{"compound": "UNiSb2", "space_group": "P4/nmm, #129", "method": "DFT-PBEsol", "cell volume per atom [Å3/atom]": 21}
{"compound": "(110)-oriented Mg4AgGa5 surface", "space_group": "P4/mmm, #123", "system": "4.2 Å thick film", "method": "DFT (r2SCAN)", "remark": "doubtful", "work function [eV]": 3.7}
{"compound": "Sc8C3NS3", "space_group": "R-3m", "system": "neutral S interstitial, 30-atom cell", "method": "DFT-PBEsol", "density of states within about 0.4 eV of the Fermi energy [states/eV per atom]": 0.248}
{"compound": "TaMnNiRh5", "space_group": "Pmmm, #47", "method": "DFT (LDA)", "density of states within about 0.4 eV of the Fermi energy [states/eV per atom]": 1.016, "spin polarisation near the Fermi level [%]": 25.42, "largest local magnetic moment (spin contribution) [μ_B]": 3.085}